| compound | symmetry | theory | remark | theoretical VBM–CBM gap [eV] |
|---|---|---|---|---|
| K3TaSe4 | I-42m | HSEsol | - | 3.30 |
| Sc2BiSbSe6 | #8 | HSE06+D3 | doubtful: the k-points may have missed a band edge, or a crossing of bands | 1.47 |